Crystal; Space group; Functional; Mean electron mass [m_e]
Ba2Y2TeSe3H2; Fmmm; r2SCAN; 0.43
Ba2GeO4 (barium orthogermanate); P21/m; r2SCAN; 0.44